At the a symmetry test for piezoelectricity level, hexagonal lanthanum fluoride selenide (P63/mmc, hexagonal) shows a largest harvesting figure e31,f²/ε of 0.0 GPa, a hydrostatic piezoelectric coefficient of 0.0 pC/N, a largest piezoelectric shear coefficient of 0.0 pC/N and a largest coupling of a shear thickness vibration of 0.0 %.

At the PBEsol level, Th4C3P (Pm-3m) shows a volume of 20 Å³/atom.

At the r2SCAN+U+rVV10 level, orthorhombic W2O5Cl2 (Cmm2, orthorhombic) (gap: own, wavelength: 589, thickness: 500) shows a calculated height of the onset of absorption above the band gap of 0.09 eV, a calculated Kane energy of the transition across the least direct gap of 1.48 eV, a spread of the onset of absorption between polarisations of 1.04 eV, an absorption coefficient at 589 nm of 0.00 per μm, a limiting solar efficiency of a film 500 nm thick of 19.1 % and a refractive index at 589 nm of 3.06.

At the HSE06 level, La2MgTiO6 (P21/m) shows a calculated least direct gap of 4.55 eV.

According to r2SCAN, Li2ZnTeSe (R3m) has an energy of formation of -1.1 eV/atom.

According to r2SCAN+rVV10, orthorhombic SiCN (Pbcn, orthorhombic) has a calculated Kane energy of the transition across the least direct gap of 2.40 eV.

At the PBEsol, Reuss's bound at 300 K level, Yb2TlPb2 (Cmmm) shows a Reuss bulk modulus at 300 K by PBEsol of 40.6 GPa.

At the r2SCAN level, AlSnF5 (Immm) shows a density of 3.85 g/cm³, an energy above competing phases of 95 meV/atom and a cohesive energy of 4.75 eV/atom.

At the r2SCAN level, hexagonal NbCoP2 (P63/mmc, hexagonal) shows a net moment of 0.0 μB/atom.

At the r2SCAN, from the optical spectrum level, hexagonal BaMg3In2 (P6/mmm, hexagonal) shows a plasma energy of the free electrons of 4.72 eV.

At the r2SCAN level, hexagonal ScAl3C3 (P63/mmc, hexagonal) shows an energy of formation of -0.5 eV/atom.

At the r2SCAN+rVV10 level, trigonal LiSr2MnH6 (P-3m1, trigonal) shows a calculated band gap of 1.6 eV.